DFT results

Al₃CuNi₂ in P4mm, Mn_Ni defect (next to 9 Al, 1 Cu and 4 Ni), 1/8 substitution by r2SCAN+rVV10 -> mean density of states in a window of roughly ±0.4 eV centred on EF 0.378 states/eV per atom, spin polarization near the Fermi level -13.59 %, total spin magnetic moment of the cell 2.57 μB, largest atomic spin magnetic moment 2.404 μB
C₂CrNb in R-3m, neutral Vac_C defect, supercell size: 28 atoms by DFT-PBE -> mean density of states in a window of roughly ±0.4 eV centred on EF 0.572 states/eV per atom, spin polarization near the Fermi level 31.70 %, total spin magnetic moment of the cell 10.33 μB, largest atomic spin magnetic moment 1.778 μB
CeIr2Si2 in P4/nmm by DFT-r2SCAN -> mean density of states in a window of roughly ±0.4 eV centred on EF 0.770 states/eV per atom, spin polarization near the Fermi level 33.59 %, largest atomic spin magnetic moment 0.521 μB
Fe3Co3Pd2PtNi3 in Pm by DFT-r2SCAN -> mean density of states in a window of roughly ±0.4 eV centred on EF 0.788 states/eV per atom, spin polarization near the Fermi level -63.29 %, largest atomic spin magnetic moment 3.059 μB